## CpH adsorbed on bare Rh(111), adsorbed as the whole molecule, 1.01 per square nanometre
r²SCAN+rVV10 results
remark: this method missed its lab check
adsorption energy E_ads (negative = exothermic): -2.63 eV